DFT results

Q: What does r²SCAN+rVV10 give for the reaction Ru(dmbd)(CO)3 → RuC9H10O3* (in which its C bonds to the surface's O; Ru(dmbd)(CO)3 = tricarbonyl(2,3-dimethylbutadiene)ruthenium) on clean, unfunctionalized surface of amorphous HfO2 (surface cell area 1.19 nm²) (remark: not checked against measurements; one patch of a glass that a learned potential made)?
A: The reaction energy with the products still adsorbed, referenced to the separated reactants is -1.70 eV.